Computed values

Within ωB97M-V//ωB97X-D3(BJ), gaseous O2CH (name: the neutral radical of the formato ligand) (remark: not checked against measurements; spin-contaminated) is found to have a vertical ionization energy of 11.91 eV.

A Zn atom (bonded to 4 O at 1.92 to 2.02 Å) in amorphous phase of In-Ga-Zn-O with 2:2:1 cation stoichiometry (defect-free, quenched sample 8) was studied in HSE06 on r2SCAN geometries (remark: such values missed their lab check; a learned potential made the glass), where its quadrupole coupling C_Q of ⁶⁷Zn equals 15.7 MHz.

Within ωB97M-V//ωB97X-D3(BJ), gaseous RuO2I (name: iododioxoruthenium) is found to have a Ru 4d share of the extra electron's orbital in the relaxed anion of 61 %, a I 5p share of the extra electron's orbital in the relaxed anion of 23 %, a O 2p share of the extra electron's orbital in the relaxed anion of 14 % and a root-mean-square radius of the extra electron's orbital in the relaxed anion of 1.7 Å.

A Zn atom (bonded to 4 O; to 5 O without the defect; 2.13 Å from the defect) at an O vacancy (charge 0; the missing O was bonded to 1 In, 1 Ga and 2 Zn; nearest metals In at 1.7 Å, Zn at 1.9 Å, Zn at 2.1 Å, Ga at 2.6 Å and In at 3.3 Å) in amorphous InGaZnO4 (a-InGaZnO4) was studied in r2SCAN (remark: not checked against measurements; a learned potential made the glass; with the core hole its sign may differ), where its initial-state Zn 1s binding-energy shift (relative to its element's mean in the defect-free film) equals 0.72 eV and its initial-state Zn 1s binding-energy shift (relative to the same atom without the defect) equals 0.43 eV.

Within r2SCAN ΔSCF on r2SCAN+rVV10 geometries, a C atom (bonded to 3 H and N; one of 4 alike) of intact adsorbed SiMe2(NMe2)2 on structurally distorted (100)-oriented cubic TaN with a bare surface (coverage 0.65 per nm²) (remark: its lab check passed, but had no case like this; the thin slab distorts; the surface is metastable, as it has a lower form; partly dissociated, with a bond stretched by over 18%; the slab is probably too thin, so it may be 0.4 eV off; the hole is probably overscreened in this small cell) is found to have a core-level C 1s binding energy (from the Fermi level, calibrated to one measured line) of 286.32 eV.

an extra F atom in amorphous WN (in one cell, at the highest saddle of the easiest endless path, with nearby atoms W 1.99, W 2.13, W 2.14, N 2.26, N 2.27 Å away, without zero-point energy) was studied in r2SCAN (remark: not checked against measurements; a cell of the glass isn't fully settled; for H in metallic glasses such barriers are mostly above the measured ones; a learned potential made the glass), where its activation energy of permeation (per atom, from F2 gas) equals -0.19 eV and its activation energy of diffusion equals 2.65 eV.

the aqueous cleavage of the Si-O bond of Si(C3H7)(OH)2-OSiH3 (a cluster model of a low-k film or a silane's monolayer) by acid hydrolysis with H3O⁺ (3 further explicit waters, etchant at 1 mol/L, associative path) was studied in ωB97M-V/SMD//B3LYP-D4 (remark: this method missed its lab check; probably too high, as the hydronium must stay beside the bond), where its electronic energy of the reactant complex relative to the separated reactants equals -41.1 kJ/mol, its electronic energy of the first transition state relative to the separated reactants (Si-O forms and 2 H transfers) equals 18.4 kJ/mol, its electronic energy of the intermediate relative to the separated reactants (adduct) equals 17.1 kJ/mol, its electronic energy of the second transition state relative to the separated reactants (Si-O breaks and H transfer) equals 24.6 kJ/mol and its electronic energy of the product complex relative to the separated reactants equals -20.7 kJ/mol.

Within r2SCAN-D4//ωB97X-D3(BJ), the gas-phase dissociative ionization e⁻ + Si(OH)3(OMe) → Si(OH)2(OMe) + OH⁺ + 2 e⁻ (remark: not checked against measurements) is found to have a thermochemical threshold energy at 0 K of 18.60 eV.

The reaction MeSH → SMe* + H* (by S-H scission; MeSH = methanethiol) on amorphous HfO2 with 6.7 OH per 100 Å² of surface (1.19 nm² cell, gas at 10 Pa) was studied in transition-state theory on HSE06-D3(BJ)//r2SCAN+rVV10 (remark: r2SCAN+rVV10 missed its lab check on sticking probabilities; one patch of a glass that a learned potential made; other bonds change too; the product can fall back, so it assumes a further step that takes 1 s; with estimated vibrations), where its log10 of the net rate per site in s⁻¹, ignoring competing reactions (150 °C) equals -2.7, its log10 of the net rate per site in s⁻¹, ignoring competing reactions (250 °C) equals -4.5, its log10 of the net rate per site in s⁻¹, ignoring competing reactions (350 °C) equals -5.8 and its log10 of the net rate per site in s⁻¹, ignoring competing reactions (450 °C) equals -6.6.

A surface O atom (bonded to Si, and to Hf of the adsorbate; 0.3 Å below the adsorbate-free surface's top heavy atom) beside the adsorbed product of the step Hf-O-H* + SiH(NMe2)3 → Hf-O-SiH(NMe2)2* + HNMe2 (earlier: HfCl4 binds at O-H and loses Cl as HCl, then H2O replaces the grafted group's Cl with OH, releasing HCl (three times)) on low-cristobalite SiO2 (101) facet terminated by single silanols at 4.9/nm² (coverage 0.61 per nm²) was studied in r2SCAN+rVV10 (remark: the product may have lower forms), where its bond length O-Si equals 1.60 Å and its bond length O-Hf (to the adsorbate) equals 1.96 Å.

AlMe2Cl adsorbed on diamond(111), with one H on each top C atom (coverage 1.14 per nm², intact) was studied in RPA@PBEsol//r2SCAN+rVV10 (remark: not checked against measurements; counts from the monomer, though the vapour can be largely dimers), where its adsorption energy (negative if bound) equals -0.27 eV.

Within PBE0-D3(BJ)/SMD//B3LYP-D4, the neutral hydrolysis of the Si-O bond in the silicon oxynitride cluster model Si(NHSiH3)2(OH)-OSiH3 in water (3 further explicit waters, in pure water, associative path) (remark: this method missed its lab check; the change with temperature is unreliable) is found to have a log10 of the Eyring rate per bond in s⁻¹ (80 °C, in pure water) of -0.8 and a log10 of the Eyring rate per bond in s⁻¹ (160 °C, in pure water) of -0.2.

The band of the symmetric Ge-H stretch of GeH3 bonded to Ge (one mode per cell) at the reacting site before the step GeH3* → GeH* + H2(g) (at the two atoms of one dimer (Ge-GeH3 and Ge-H)) on Ge(001)-(2×1) surface terminated with hydrogen except at the reaction site (2.6 nm² cell) was studied in PBEsol (remark: not checked against measurements; rough, from few k-points), where its infrared intensity (per cell, summed over both in-plane directions) equals 57 km/mol.

the gas-phase reaction Sc(iPr)3 → Sc(iPr)2 + iPr was studied in ωB97M(2)//PBE0-D3(BJ) (remark: not checked against measurements), where its bond dissociation enthalpy at 298 K equals 268.3 kJ/mol.

Within LAK on r2SCAN geometries, Ga-site-doped GaN (P63mc, [Sn]/([Sn]+[Ga]) = 6.25%, N_Sn = 2.7×10²¹ cm⁻³) (periodic array of neutral dopants, at the undoped r2SCAN lattice, no spin-orbit coupling) (remark: the same calculation in HSE06 missed its lab check) is found to have an optical effective mass of the electrons of 0.716 m_e and a unscreened plasma energy of 2.30 eV.

Decohesion between adjacent (111) planes in SiC [F-43m] (cut between atomic planes 1.89 Å apart, with Si outermost on one side and C on the other) was studied in r2SCAN, where its rigid separation energy (at a rigid opening of 1.05 Å) equals 4.997 J/m², its rigid separation energy (at a rigid opening of 1.4 Å) equals 6.253 J/m², its rigid separation energy (at a rigid opening of 1.9 Å) equals 6.999 J/m², its rigid separation energy (at a rigid opening of 2.6 Å) equals 7.339 J/m² and its rigid separation energy (at a rigid opening of 3.6 Å) equals 7.457 J/m².

Within HSE06 on r2SCAN geometries, an O atom (bonded to 4 Zn; 3.62 Å from the defect) at interstitial H (charge -1; as a hydroxyl; nearest metals Zn at 2.4 Å, Zn at 2.4 Å, Zn at 2.6 Å, Zn at 2.7 Å and In at 2.7 Å) in amorphous phase of In-Ga-Zn-O with 1:3:6 cation stoichiometry (remark: such values missed their lab check; a learned potential made the glass; it may ionize in a larger cell; metals trap two of the electrons, and in HSE06 such forms are almost never as stable as charge +1; the sign means little, as η is near 1) is found to have a quadrupole coupling C_Q of ¹⁷O of -1.32 MHz.

charge-compensated Al/Gd co-doped polar orthorhombic ZrO2 (Pca2_1) with Al on 6.25% and Gd on 6.25% of cation sites and vacancies on 3.12% of O sites (stress-free, one quasi-random Zr28Al2Gd2O62 cell) was studied in r2SCAN (remark: not checked against measurements; a more distorted form of the stress-free polar phase is lower), where its lattice constant a equals 5.304 Å, its lattice constant b equals 5.086 Å and its lattice constant c equals 5.108 Å.

Within B2GP-PLYP-D3(BJ)//ωB97X-D3(BJ), the gas-phase dissociative electron attachment e⁻ + Si(NHtBu) → Si + NHtBu⁻ (remark: not checked against measurements) is found to have a thermochemical threshold energy at 0 K of 3.46 eV.

lone copper atom on a free-standing one-layer 1H-MoS2 membrane with one missing S atom in the top face (at the transition state for passing through) was studied in r2SCAN+rVV10, where its height above the sheet's mid-plane equals -0.07 Å, its Bader charge of Cu equals 0.21 e, its Hirshfeld moment of Cu equals 0.07 μB, its net spin moment equals 1 μB, its shortest Cu-Mo distance equals 2.20 Å and its shortest Cu-S distance equals 2.25 Å.

Within ωB97M-V//ωB97X-D3(BJ), gaseous Co(SiH3)(CO)4 (name: tetracarbonyl(silyl)cobalt) (remark: not checked against measurements; the double hybrid and the other functionals disagree) is found to have a vertical ionization energy of 8.54 eV, an adiabatic ionization energy of 7.63 eV, a vertical electron affinity of 0.01 eV, an adiabatic electron affinity of 0.79 eV and an anion vertical detachment energy of 1.75 eV.

the aqueous cleavage of the Si-Si bond of Si(SiH3)(OH)F-SiH3 (a cluster model of silicon) by HF (3 further explicit waters, etchant at 1 mol/L, associative path) was studied in PBE0-D3(BJ)/SMD//B3LYP-D4 (remark: this method missed its lab check), where its Gibbs energy barrier at 25 °C (largest rise from the reactants or any minimum reached first) equals 76.3 kJ/mol and its log10 of the Eyring rate per bond in s⁻¹ (25 °C, 1 mol/L of etchant) equals -0.6.

the sublimation In2(C7H17N2O)2(Me)4(s) → In2(C7H17N2O)2(Me)4(g) (C7H17N2O has SMILES CN(C)CC([O-])CN(C)C) (molecular crystal, space group P-1, 1 formula unit per primitive cell, an ordered model of a disordered crystal) was studied in rev-vdW-DF2 (remark: this method missed its lab check on differences between like compounds; probably too high, as the crystal has no thermal expansion or disorder; a very soft mode may overstate the entropy and pressure), where its sublimation entropy at 298 K and 1 bar equals 237 J/(mol K).

Within r2SCAN+rVV10 on rev-vdW-DF2 geometries, an ordered monolayer of the phosphonic acid C4H11O3P (R-PO(OH)2 → RPO3H* + H*, R = butyl, H* on a surface anion) on unmodified Cu2O (111) surface (remark: not checked against measurements; a non-stoichiometric surface may be more stable; a small difference, which magnifies errors; at one density or more, not every molecule is bonded to the surface; at one density or more, protons moved, so the layer isn't quite the equation's product; at one density or more, includes a rearrangement of the surface) is found to have a reaction energy per added molecule (on going from 3.23 to 4.84 per nm², negative if favourable) of -1.9 eV.

Within harmonic transition-state theory on RPBE//rev-vdW-DF2, the reaction WCl6* + SiI3* → WCl5* + SiClI3* on Si-terminated tetragonal WSi2(112) (remark: an adsorbate has partly split; only an estimate, as no saddle converged; further bonds break past the saddle) is found to have a log10 of the backward rate constant in s⁻¹ (300 °C, per site at unit coverages) of 0.2.

Within LDA on r2SCAN+rVV10 geometries, Be replacing Al at the 180° (10-10) DW in wurtzite-phase AlN (the zigzag inversion boundary IDB*, charge -1, one defect per 93 Å² of wall, wall moving held flat) (remark: not checked against measurements; uncorrected for its images' field, which can attract the wall) is found to have a barrier for the wall to step through the defect (easier direction) of 2.660 eV, a barrier for the wall to step through the defect (harder direction) of 2.838 eV, a highest overall climb for the wall to pass the defect (easier direction) of 3.123 eV and a highest overall climb for the wall to pass the defect (harder direction) of 3.124 eV.

the H3PO4-aided aqueous reaction of water with the SiO2 model cluster Si(OH)3-OSiF3 that breaks the Si–O bond (3 further explicit waters, etchant at 1 mol/L, associative path) was studied in r2SCAN-D4/SMD//B3LYP-D4 (remark: this method missed its lab check), where its Gibbs energy of the reactant complex relative to the separated reactants (25 °C) equals 2.1 kJ/mol, its Gibbs energy of the first transition state relative to the separated reactants (Si-O forms, 25 °C) equals 48.2 kJ/mol, its Gibbs energy of the first intermediate relative to the separated reactants (adduct, 25 °C) equals 44.4 kJ/mol, its Gibbs energy of the second intermediate relative to the separated reactants (adduct, 25 °C) equals 46.9 kJ/mol, its Gibbs energy of the third transition state relative to the separated reactants (Si-O breaks and H transfer, 25 °C) equals 67.6 kJ/mol and its Gibbs energy of the product complex relative to the separated reactants (25 °C) equals 23.0 kJ/mol.

Gd in place of Hf at the 180° domain wall on (100) in polar orthorhombic (Pca21) Hf0.5Zr0.5O2 (with the tetragonal pattern kept and the polar layers in register, cations ordered in planes that alternate along c, charge -1, defect at (0, 0, 0) of the non-polar parent's cell, one defect per 51 Å² of wall) was studied in r2SCAN on r2SCAN+rVV10 geometries (remark: not checked against measurements; the two domains differ here, though by symmetry they shouldn't; uncorrected for its images' field, which can attract the wall), where its size of its energy difference between the two domains equals 0.032 eV.

An In atom (bonded to 6 O; 3.81 Å from the defect) at an O vacancy holding one H (charge +1; as H on metal; the missing O was bonded to 3 In; nearest metals In at 2.2 Å, In at 2.2 Å, In at 2.3 Å, In at 3.8 Å and In at 3.8 Å) in amorphous In2O3 (a-In2O3) was studied in LAK on r2SCAN geometries (remark: such values missed their lab check, which had only other elements; a learned potential made the glass), where its quadrupole coupling C_Q of ¹¹⁵In equals 163 MHz.

Within PBEsol, the band of the torsion of SiH bonded to Si (mixed with the wag of H bonded to two Si; one mode per cell) at the reacting site after the step Si2H5* → SiH* + SiH4(g) (at two bonded surface atoms (Si-Si2H5 and Si-H)) on otherwise H-covered Si(110) (1.3 nm² cell) (remark: the product may have lower forms; less sure, as it couples to atoms that were held) is found to have a harmonic wavenumber of 426 cm-1.

the isolated neutral Ge–Hf diatomic system (lowest electronic state found, relative to the separate atoms) was studied in scalar-relativistic r2SCAN (remark: not checked against measurements; lacks spin-orbit coupling, which matters here), where its interaction energy (1.6 Å apart) equals 10.67 eV, its interaction energy (1.8 Å apart) equals 2.616 eV, its interaction energy (2 Å apart) equals -0.997 eV and its interaction energy (2.2 Å apart) equals -2.363 eV.

Within PBEsol + Landauer transport, bcc Mo Σ33 (33.6°) asymmetric grain boundary (-2 -13 5)/(-3 -3 2) with an O interstitial (site ranked 76 of 90 from the most stable by a learned potential, 0.72 solute atoms per nm²) (remark: the same calculation in r2SCAN missed its lab check on pure metals' clean boundaries) is found to have a specific resistance added to the clean boundary's of 0.077 fΩ m², a specific resistance of 0.890 fΩ m², a mean electron reflection probability (incident from the (-2 -13 5) grain) of 53.1 %, a mean electron reflection probability (incident from the (-3 -3 2) grain) of 52.3 % and a Landauer conductance per area of 0.5929 ×10¹⁵ S/m².